Computed values

1. Bi2TiAlO6 (Fm-3m), at 9 GPa: revTPSS (remark: doubtful) near-Fermi-level density of states (DOS, window half-width ≈ 0.2 eV) 0.323 states/eV per atom
2. Co2Pd (P4/mmm), on the lattice of Co2Cu: WC near-Fermi-level density of states (DOS, window half-width ≈ 0.2 eV) 1.499 states/eV per atom, average electron speed at the Fermi level 2.665 10⁵ m/s, spin polarization near the Fermi level -78.25 %, maximum local spin moment 1.794 Bohr magnetons
3. CoCu3 (Cmmm): PW91 near-Fermi-level density of states (DOS, window half-width ≈ 0.2 eV) 0.662 states/eV per atom, average electron speed at the Fermi level 3.499 10⁵ m/s, spin polarization near the Fermi level -45.19 %, maximum local spin moment 1.266 Bohr magnetons
4. LaAg2 (P6/mmm): r2SCAN+D3(BJ) near-Fermi-level density of states (DOS, window half-width ≈ 0.2 eV) 0.831 states/eV per atom, average electron speed at the Fermi level 4.443 10⁵ m/s